tetragonal CrRh2Sn in I4/mmm | PBEsol | current-weighted electron mean free path at 300 K 6.1 nm | abs((j_↑ − j_↓)/(j_↑ + j_↓)) 0.0 %
trigonal CDy2N2O2 in P-3m1, hole transport | r2SCAN+SOC | (S²σ/τ)_max at T = 300 K 17 ×10¹⁰ W/(m K² s) | (S²σ/τ)_max at T = 600 K 38 ×10¹⁰ W/(m K² s) | (S²σ/τ)_max at T = 900 K 52 ×10¹⁰ W/(m K² s)
A15 Nb3Si in Pm-3n | r2SCAN | intraband plasma frequency Ωp 4.1 eV | rms Fermi velocity √⟨v_F²⟩ 0.30 ×10⁶ m/s | ω_log 17 meV | α²F(ω)/ω-weighted RMS phonon energy 19 meV | product λ⟨ω²⟩ of electron-phonon coupling strength and mean-square phonon energy 620 meV² | phonon energy at 50% of the integrated e-ph coupling strength λ 17 meV
SrAu2F8 in I422 | r2SCAN | ΔE_hull 7 meV/atom | cohesive energy of the solid 3.50 eV per atom | density ρ 5.78 g/cm3 | formation energy with SOC -2.100 eV per atom
tetragonal Ca2CsKSb2 in P4mm | r2SCAN+rVV10 | Cs RMS displacement per axis at 0 K 0.052 Å | K RMS displacement per axis at 0 K 0.083 Å | Ca RMS displacement per axis at 0 K 0.055 Å | Sb RMS displacement per axis at 0 K 0.044 Å
Ti3O in P-31c | r2SCAN | mean phonon frequency ⟨ω⟩ for Ti atoms 247 cm⁻¹ | mean phonon frequency ⟨ω⟩ for O atoms 435 cm⁻¹
trigonal Ca4O9Ta2 in P-3c1, temperature: 600 K | r2SCAN | frequency ω at which the normalized cumulative κL of 100 nm grains reaches 50% 65 cm⁻¹ | frequency ω at which the normalized cumulative κL of 100 nm grains reaches 90% 224 cm⁻¹
monoclinic Se4SnTe in C2/m | HSE06+SOC | Seebeck coefficient at zero doping and 300 K with 1/τ(E) ∝ DOS(E) -298 μV K⁻¹ | Seebeck coefficient at zero doping and 600 K with 1/τ(E) ∝ DOS(E) -208 μV K⁻¹ | Seebeck coefficient at zero doping and 900 K with 1/τ(E) ∝ DOS(E) -172 μV K⁻¹
hexagonal CuGeS7Y3 in P6_3 | r2SCAN | fixed-lattice dE_VBM/dT at 300 K 0.26 meV/K | ZPR_v at fixed lattice constants 68 meV | electron–phonon renormalisation of the valence band maximum at 300 K with fixed lattice parameters 115 meV
pyrite-type MgO2 | r2SCAN (remark: The zero-point shift is larger than 1.5 eV, far beyond any that we have tested, so it's doubtful) | temperature coefficient of the band gap at 300 K -1.27 meV/K | zero-point renormalisation (ZPR) of Eg -1967 meV | total bandgap shift (zero-point + thermal) at 300 K -2110 meV | band gap shift ΔEg at 300 K relative to 0 K -143 meV | isotropic average of the electronic dielectric tensor 2.80
orthorhombic Ca3GeSe4 in Pmm2 | r2SCAN+rVV10 and r2SCAN (remark: signs depend on the cell's orientation) | piezoelectric modulus e15 1.52 C m⁻² | piezoelectric modulus e24 0.32 C m⁻² | piezoelectric modulus e31 -0.06 C m⁻² | piezoelectric modulus e32 0.23 C m⁻² | piezoelectric modulus e33 0.39 C m⁻²
BaGa(BO3)F2 in P63/m | r2SCAN | slope of ω(P) for the highest-energy phonon 5.5 cm-1/GPa | Grüneisen constant of the highest-frequency vibration 0.31 | min. Grüneisen γ (modes ≥ 50 cm-1) -0.24 | bulk modulus (K) 72 GPa
BiAu3O6 in C2/m | r2SCAN | volume per atom 15 Å3/atom
orthorhombic-I HfO2 in Pbca | r2SCAN | temperature coefficient of the band gap at 300 K -0.74 meV/K | zero-point renormalisation (ZPR) of Eg -520 meV | total bandgap shift (zero-point + thermal) at 300 K -639 meV | band gap shift ΔEg at 300 K relative to 0 K -119 meV | isotropic average of the electronic dielectric tensor 4.70; vs observed: HfO2 (phase not stated): electronic permittivity 4 (from refractive index squared)
tetragonal Al2GeTe in I-42d, temperature: 600 K | r2SCAN+rVV10 | phononic part of the thermal conductivity for heat flow along the crystallographic a axis 11 W/m-K | κ_lat (b axis) 11 W/m-K | lattice thermal conductivity κl in the c direction 9.9 W/m-K
D022 InPd3 | r2SCAN | high-frequency edge of the phonon DOS 203 cm⁻¹ | average phonon wavenumber 129 cm⁻¹ | Debye temperature θD from the average phonon frequency 247 K | largest phonon DOS gap 0 cm⁻¹ | zero-point vibrational energy 24.0 meV/atom | gravimetric heat capacity at constant volume (298 K) 0.222 J/(g K)
orthorhombic SSn in Cmcm | r2SCAN+rVV10 (remark: has imaginary modes; without LO-TO splitting) | highest optical phonon frequency at Γ 294 cm⁻¹
monoclinic BaO6PdSe2 in C2/c, electron transport | HSE06+SOC | S (300 K, doping 1e+18 cm⁻³) -736 μV K⁻¹ | S (300 K, doping 1e+19 cm⁻³) -538 μV K⁻¹ | S (300 K, doping 1e+20 cm⁻³) -339 μV K⁻¹ | S (300 K, doping 1e+21 cm⁻³) -139 μV K⁻¹
MnGaSe3 in Pnma, at 600 K | r2SCAN | median phonon group velocity (heat-carrying modes, κ_max direction) 1.6 km/s | median lifetime of heat-carrying phonons along the direction of highest thermal conductivity 3.7 ps
monoclinic As4Ba2CaIn2 in C2/m | r2SCAN+rVV10 | high-frequency edge of the phonon DOS 246 cm⁻¹ | maximum ωLO(Γ) 246 cm⁻¹ | average phonon wavenumber 122 cm⁻¹ | Debye temperature θD from the average phonon frequency 233 K | largest phonon DOS gap 10 cm⁻¹ | zero-point vibrational energy 22.6 meV/atom
cubic Se7TeZn8 in F-43m | r2SCAN | fixed-lattice dE_VBM/dT at 300 K 0.17 meV/K | ZPR_v at fixed lattice constants 35 meV | electron–phonon renormalisation of the valence band maximum at 300 K with fixed lattice parameters 72 meV
monoclinic AgGeO5Ta in C2/c | r2SCAN | frequency ω of the strongest infrared-active mode 509 cm⁻¹ | integrated IR intensity (strongest peak) 1509 km/mol | total infrared absorption intensity 9823 km/mol | max. polar LO freq. 876 cm⁻¹
CdSO4 in Cmcm | r2SCAN | max. polar LO freq. 1248 cm⁻¹
cubic AuBa2P in Fm-3m | r2SCAN+rVV10 | Ba RMS displacement per axis at 298 K 0.117 Å | Au RMS displacement per axis at 298 K 0.140 Å | P RMS displacement per axis at 298 K 0.111 Å